formula; case; method; remark; back-bond strength as mean ICOHP before modification, O–Cu bonds that stay intact at surface O bonding to 1 added H [eV]; ⟨ICOHP⟩ of intact O–Cu backbonds, after modification, surface O with 1 added H [eV]
Cu2O(111) (initially clean) + 4.8 HCl(ads) per nm²; A = 1.24 nm² per surface cell; r²SCAN+rVV10; "a rebuilt layer, which a real surface needn't reach; from a provisional projection"; -3.27; -2.63